Calculated properties

When InCuGaF6 (space group P312) is calculated with SCAN (remark: doubtful: a missing or small moment may come from starting with too little spin, or none), the density of states within about 0.2 eV of the Fermi level is 0.393 states/eV per atom. Experimentally, CaTiO3 (orthorhombic perovskite, Pnma) has a smallest direct gap of 3.5 eV (Gamma-Gamma, approximate). When tetragonal CaTiO3 (space group I4/mcm) is calculated with HSE, the calculated smallest direct gap is 3.855 eV and the hole mass (harmonic mean over directions) is 1.728 m_e. When tetragonal YCo2Ge2 (space group I4/mmm) is calculated with HSE, the density of states within about 0.4 eV of the Fermi level is 0.256 states/eV per atom. When trigonal In4Ga2Te3Se3 (space group P3m1) is calculated with vdW-DF, the hole mass (harmonic mean over directions) is 0.159 m_e. When hexagonal PdNi5 (space group P-62m) is calculated with r²SCAN, the lowest optical phonon at the zone centre (negative if imaginary) is 96.44 cm⁻¹. When trigonal KCrS2O8 (space group P-3) is calculated with GGA-PBEsol (remark: without LO-TO splitting), the top optical phonon is 1221 cm⁻¹. We ran r²SCAN on rhombohedral CaNi3SiGe3O12 (space group R-3) and found that its net moment is 0.30 μB per atom. When Mg2Hg2Zn3CdS8 (space group Pm) is calculated with r²SCAN, the volume is 22.6 Å³ per atom. We ran HSE on Pd6Cu2B (space group Fm-3m) (remark: doubtful: it includes the strain energy of another functional's geometry) and found that its energy of formation is -0.26 eV per atom. When cubic Rb2AgYF6 (space group Fm-3m) is calculated with GGA-PBEsol, the energy of formation is -2.91 eV per atom. We ran PET-OMAD-S (machine-learned potential) on cubic ordered InSnSb0.25As0.75 (space group P-43m) and found that its volume is 28.7 Å³ per atom. When triclinic C8H8N18O8 (space group P-1) is calculated with r2SCAN+D3(BJ), the hole mass (harmonic mean over directions) is 5.023 m_e. We ran HSE on tetragonal sodium tetrafluoroaurate(III) (space group P4/mmm) and found that its density of states within about 0.2 eV of the Fermi level is 0.093 states/eV per atom. When trigonal AlBNAs (space group P3m1) (lattice fixed to that of AlBNP) is calculated with HLE17, the density of states within about 0.4 eV of the Fermi level is 0.179 states/eV per atom. We ran AM05 on tetragonal Ag8Ga (space group I4/mmm) and found that its density of states within about 0.2 eV of the Fermi level is 0.303 states/eV per atom. When hexagonal CaLiAs (space group P-6m2) is calculated with GGA-PBEsol (remark: doubtful: the gap is so narrow that the bands may be inverted), the hole mass (harmonic mean over directions) is 0.715 m_e.